Calculated properties

Within DFT-HSE06, PtCu$_{4}$ (I4/mmm, tetragonal) (remark: doubtful: it includes the strain energy of another functional's geometry) is found to have a heat of formation of -0.09 eV/atom. MgRh$_{2}$In (Cmcm, orthorhombic) was studied in DFT-PBEsol, where its heat of formation equals -0.52 eV/atom. Within DFT-PBEsol, Pd$_{5}$Sn (Cmme, orthorhombic) is found to have a heat of formation of -0.37 eV/atom. ordered Hf$_{0.25}$Zr$_{0.25}$Ti$_{1.5}$Ge (Amm2, orthorhombic) was studied in PET-OMAD-S (machine-learned potential), where its heat of formation equals -0.71 eV/atom.